* Zn₆S₅Se (Pmm2): PET-MAD-S 1.6 (machine-learned potential) average volume per atom 20.1 A^3/atom
* tantalum tungsten nitride TaWN₂ (Pmc2₁): r²SCAN average volume per atom 12.3 A^3/atom
* yttrium lutetium tungsten oxide Y₄Lu₂WO₁₂ (P1̄): r²SCAN average volume per atom 13.3 A^3/atom
* Y₂PtCu intermetallic (P4/mmm): LDA average volume per atom 19.7 A^3/atom
* PbSnSTe (P2/m): GAM average volume per atom 32.4 A^3/atom
* gold vanadium telluride Au₃VTe₄ (P4̄3m): r²SCAN average volume per atom 30.5 A^3/atom
* Pb₅SnS₄Se₂ (P3̄m1), -1.2% (112̄0) biaxial strain: r²SCAN average volume per atom 26.8 A^3/atom
* YCoAl5 (P4/mmm), +1% uniaxial strain along [100]: r²SCAN average volume per atom 17.2 A^3/atom
* vanadium sulfide VS₂ (P6₃mc): rVV10 (remark: not the ground state; doubtful) average volume per atom 17.7 A^3/atom
* In₂TeS (Pmn2₁), uniaxial strain ∥ [001]: -1%: PET-OMat-S (machine-learned potential) average volume per atom 31.4 A^3/atom
* barium calcium beryllium nitride BaCaBeN₂ (Cmcm): PBEsol average volume per atom 17.1 A^3/atom
* BaSr₂BPO₃ (P6₃mc): MS-PBEl average volume per atom 20.6 A^3/atom
* TiTa₂SiC₄ (P3m1): PBEsol average volume per atom 12.7 A^3/atom
* BaPdZn2Sn (Imm2), at 2 GPa: rev-vdW-DF2 average volume per atom 23.3 A^3/atom
* AgAuZnGeTe₄ (I4̄): PBEsol average volume per atom 29.5 A^3/atom
* Mo₄Se₅Te₃ (P3m1): rVV10 average volume per atom 23.2 A^3/atom
* lead tin sulfide PbSn₄S₅ (R3̄m): vdW-DF2 average volume per atom 28.1 A^3/atom
* Sr₂Ag₂AsPO₈ (Amm2): r²SCAN+D4 average volume per atom 14.5 A^3/atom
* ZrPd₂Ga intermetallic (P6₃/mmc): MACE-MPA-0 (machine-learned potential) average volume per atom 17.5 A^3/atom
* ZrMo₅ intermetallic (Cmmm): PBEsol average volume per atom 16.1 A^3/atom
* HfTiSe₂Te₂ (P3m1), -2% (0001) biaxial strain: LDA average volume per atom 23.5 A^3/atom
* lithium strontium silver oxide LiSr₂AgO₄ (P4/mmm), uniaxial strain ∥ [001]: +3%: rVV10 average volume per atom 14.6 A^3/atom
* CoCuAl₂ intermetallic (Fm3̄m): WC average volume per atom 12.0 A^3/atom
* Zr₂RuIn intermetallic (P4/mmm): mBEEF average volume per atom 19.7 A^3/atom